First-principles data

Calculations on tetragonal Pt5GeSb (P4/mmm) with DFT (r2SCAN) yield a theoretical density of 16.74 g cm⁻³, an E_hull (compound itself excluded from the hull) of 56 meV per atom, a cohesive energy of 5.25 eV/atom and a density of states at the Fermi level of 0.46 per eV per atom.